Simulation summary

## (110)-oriented ZrAg₅ surface (space group No. 123), 8.3 Å film
r2SCAN+SOC results
work function: 3.95 eV

## Hf4CuP (space group P4/mcc), (101) surface, 4.0 Å film
BEEF-vdW results
work function: 3.85 eV